Compound, Functional, Remark, Migration barrier of the Mo vacancy [eV], Migration barrier of the Mo self-interstitial [eV]
Mo self-diffusion in bulk Mo, DFT (PBEsol), the same calculation in r2SCAN missed its lab check, 1.24, 0.05